ordered W0.5Mo0.5Se2, 2D form
functional: HSE03
calculated band-gap energy: 1.76 eV

Fe2O3 (R-3c), -3% uniaxial strain along [0001], other dimensions held
functional: MACE-MPA-0 (machine-learned potential)
elastic strain energy: 6.875 meV atom⁻¹
uniaxial stress (tension positive): -6.375 GPa

Ag2CuIn (P4/mmm)
functional: PBEsol
formation energy per atom: 0.02 eV/atom

Pb2Si4C3Ge3 (P3m1), lattice fixed to that of Sn2Si4C3Ge3
functional: rev-vdW-DF2
near-Fermi-level density of states (DOS, window half-width ≈ 0.4 eV): 0.258 states/eV per atom